{"formula": "Al₅Mn₂Zr", "sg": "I4/mmm, #139", "xc": "r2SCAN meta-GGA", "nearest neighbours (Mn–Al) [Å]": 2.56, "nearest neighbours (Zr–Al) [Å]": 2.81}
{"formula": "Ga₅Mo", "sg": "R-3c, #167", "xc": "r2SCAN meta-GGA", "nearest neighbours (Mo–Ga) [Å]": 2.66, "nearest neighbours (Ga–Ga) [Å]": 2.70}
{"formula": "Mn₃Ta₃C", "sg": "I4₁md, #109", "xc": "r2SCAN meta-GGA", "nearest neighbours (Ta–C) [Å]": 2.17, "nearest neighbours (Mn–Mn) [Å]": 2.40}
{"formula": "UIn₂Cl₄F₂", "sg": "C2/m, #12", "xc": "r2SCAN+rVV10", "nearest neighbours (U–F) [Å]": 2.09, "nearest neighbours (U–Cl) [Å]": 2.67, "nearest neighbours (In–F) [Å]": 2.68}
{"formula": "Mn₂ScCP", "sg": "Cmcm, #63", "xc": "r2SCAN meta-GGA", "nearest neighbours (Mn–C) [Å]": 1.82, "nearest neighbours (Mn–P) [Å]": 2.31, "nearest neighbours (Sc–C) [Å]": 2.45}
{"formula": "CsNaZn2P2", "sg": "P-3m1", "xc": "r2SCAN meta-GGA", "nearest neighbours (Zn–P) [Å]": 2.34, "nearest neighbours (Na–Zn) [Å]": 3.13, "nearest neighbours (Cs–P) [Å]": 3.73}
{"formula": "Al₇AgSr₂", "sg": "P4mm, #99", "xc": "r2SCAN meta-GGA", "nearest neighbours (Ag–Al) [Å]": 2.64, "nearest neighbours (Al–Al) [Å]": 2.65, "nearest neighbours (Sr–Al) [Å]": 3.32}
{"formula": "C15 ZrV2", "sg": "Fd-3m", "xc": "r2SCAN meta-GGA", "nearest neighbours (V–V) [Å]": 2.62, "nearest neighbours (Zr–V) [Å]": 3.08}
{"formula": "HfZrMnRh", "sg": "F-43m", "xc": "r2SCAN meta-GGA", "nearest neighbours (Hf–Mn) [Å]": 2.78, "nearest neighbours (Hf–Rh) [Å]": 2.78, "nearest neighbours (Zr–Mn) [Å]": 2.78}
{"formula": "TlBiOSe", "sg": "P4/nmm", "xc": "r2SCAN+rVV10", "nearest neighbours (Bi–O) [Å]": 2.31, "nearest neighbours (Tl–Se) [Å]": 3.20}
{"formula": "Fe₅MnTi₆", "sg": "Cmmm, #65", "xc": "r2SCAN meta-GGA", "nearest neighbours (Ti–Fe) [Å]": 2.54, "nearest neighbours (Ti–Mn) [Å]": 2.54}
{"formula": "YTe₂Se", "sg": "Cmcm, #63", "xc": "r2SCAN+rVV10", "nearest neighbours (Y–Se) [Å]": 2.87, "nearest neighbours (Te–Te) [Å]": 2.99}